Mo₃ReS₆Se₂ [Imm2], tantalum on the molybdenum site (next to 6 S), 1 in 6
functional: HSE06+D3(BJ)
electronic DOS in a window of about ±0.4 eV centered on the Fermi energy: 0.106 states/eV per atom

IrAsTe [P2₁3], antimony on the arsenic site, 1 in 8
functional: SevenNet-0 (machine-learned potential)
substitution energy: 0.18 eV

(010) Hf₂ZrTiN₂ surface [Amm2], 3.7 Å film
functional: DFT (PBEsol)
surface energy σ: 2.47 J m⁻²

Ca₃Cd₄ [Immm]
functional: optB88-vdW
electronic DOS in a window of about ±0.4 eV centered on the Fermi energy: 0.660 states/eV per atom

Cu3Au-type VIr₃, indium on the iridium site, 1 in 24
functional: HSE06 hybrid DFT
electronic DOS in a window of about ±0.4 eV centered on the Fermi energy: 0.385 states/eV per atom

Co₂Hf₃Si₄ [C2/m]
functional: DFT (PBEsol)
electronic DOS in a window of about ±0.2 eV centered on the Fermi energy: 0.578 states/eV per atom
VRH shear modulus G: 100.2 GPa
E_Hill: 253.4 GPa
ν_VRH: 0.264
longitudinal acoustic velocity (polycrystalline average): 5.692 km s⁻¹
polycrystalline shear wave velocity: 3.225 km s⁻¹

(101) Hf₂Ru surface [P4/mmm], 12.3 Å film
functional: DFT (PBEsol)
calculated VBM–CBM gap: 0.00 eV

SrCu₂SnSb₂ [P-3m1], tellurium on the antimony site, 1 in 8
functional: AM05
remark: doubtful: it includes the strain energy of another functional's geometry
substitution energy: -0.20 eV